DFT results

According to HISS, a 2D form of ordered MoSe0.5Te1.5 (space group Cm) (3 layers) has an electron effective mass of 0.59 m_e.
According to r2SCAN, HfMoO5 (space group Pm) has an electron effective mass of 1.04 m_e.